DFT results

barium lanthanum tantalum oxide Ba2LaTaO6 (P21/c), (010) facet by DFT (r2SCAN) (remark: on (010), with the saddle 0.05 eV below the gas) -> dissociative adsorption barrier of gas-phase H2 (r2SCAN) 0 eV
cesium lithium oxide CsLiO (Pnma) by optB86b-vdW -> average volume per atom 19.2 Å³/atom
NiGe (P213), (100) surface, no spin by DFT (r2SCAN) -> E_surf 0.54 J m-2
Sc3Ti13C8 (Pm-3m) by DFT (r2SCAN) -> modulus of rigidity (G) 92 GPa, Young's modulus 228 GPa